First-principles data

PET-MAD-S 1.6 (machine-learned potential) gives CdZnSe<sub>2</sub> (Pmc2<sub>1</sub>) a K<sub>0</sub> of 54 GPa.